{"formula": "TiNi2Ru", "sg": "P4/mmm", "xc": "r²SCAN", "plasma frequency [eV]": 4.48, "rms Fermi velocity [×10⁵ m/s]": 3.82, "resistivity times mean free path [×10⁻¹⁶ Ω m²]": 10.2, "lowest plasma frequency [eV]": 4.31, "highest plasma frequency [eV]": 4.78, "resistivity times mean free path along best axis [×10⁻¹⁶ Ω m²]": 9.17}
{"formula": "triclinic C24H22K2O12P4", "sg": "P-1", "xc": "HSE", "computed band gap [eV]": 3.92}
{"formula": "tetragonal AgSbTeSe", "sg": "P4/mmm", "xc": "r2SCAN+rVV10", "shear modulus [GPa]": 23.5, "Young's modulus [GPa]": 63.1, "Poisson ratio": 0.34, "density [g/cm³]": 7.13, "hydrostatic bulk modulus [GPa]": 66.3, "universal anisotropy index": 1.9}
{"formula": "orthorhombic MnPdCu2", "sg": "Pmmn", "xc": "r²SCAN", "volume [Å³/atom]": 13.2}